{"compound": "adsorbate-free Rh(111)", "system": "surface Rh atom (bonded to 9 Rh, and to I of the adsorbate; level with the adsorbate-free surface's top heavy atom; one of 9 alike) beside reacted SiI4 (split into ISi (on Rh) and 3 × I (on Rh)), adsorbed at an areal density of 1.01/nm²", "method": "PBEsol ΔSCF on r2SCAN+rVV10 geometries", "remark": "its lab check passed, but had no case like this; other products may be lower", "Rh 3d5/2 BE (vs. E_F, one-point calibration to experiment) [eV]": 306.89, "ΔBE(Rh 3d5/2) vs. the substrate peak [eV]": -0.33}